Calculated properties

Within DFT (PBEsol), SrCaAuSb (space group F4̄3m) (remark: without LO-TO splitting) is found to have an ω_max(Γ) of 153 cm-1. B₅PAsSb₃ (space group R3m) (+1.5% biaxial strain in the (10-10) plane, other dimensions held) was studied in DFT (PBEsol) (remark: without LO-TO splitting), where its ω_max(Γ) equals 723 cm-1. Within HSE06 hybrid DFT, ZrCu2Pb2 (space group I4/mmm) (on the lattice of ZrCu2Ge2) (remark: without LO-TO splitting) is found to have an ω_max(Γ) of 297 cm-1. MgScTiCSn (space group Pmmm) (+2.25% uniaxial strain along [010], other dimensions held) was studied in HSE06 hybrid DFT (remark: without LO-TO splitting), where its ω_max(Γ) equals 588 cm-1.